First-principles data

| Formula | Space group | Theory | Remark | Energy per atom referenced to the P$\bar{1}$ structure [meV per atom] |
|---|---|---|---|---|
| AlCu | R$\bar{3}$m | DFT-LDA | doubtful: it includes the strain energy of another functional's geometry | 131.3 |
| Al$_2$SiO$_5$ | C2/c | DFT-LDA | doubtful: it includes the strain energy of another functional's geometry | 37.68 |